First-principles data

trigonal Ta₂Li₂SeS₃ [P3m1, trigonal]; mBJ; average electron effective mass: 0.57 m0
trigonal GaMnInF₆ [P312, trigonal]; r2SCAN+rVV10; average electron effective mass: 0.50 m0